DFT results

1. CaMgS₂ (space group Cmcm): r2SCAN ΔE (vs. R3̄m phase) 67.83 meV atom⁻¹
2. Mg2SSe (space group P-4m2): PET-OMat-S (machine-learned potential) ΔE (vs. R3̄m phase) -6.85 meV atom⁻¹
3. BSe (space group P3̄m1): vdW-DF3-opt2 (remark: doubtful: it includes the strain energy of another functional's geometry) ΔE (vs. R3̄m phase) 3.17 meV atom⁻¹
4. SiP (space group P3̄m1): MACE-MPA-0+D3(BJ) (machine-learned potential) ΔE (vs. R3̄m phase) 1.90 meV atom⁻¹
5. Bi₂Te₃ (space group R3m): GFN1-xTB (tight binding) ΔE (vs. R3̄m phase) -11.50 meV atom⁻¹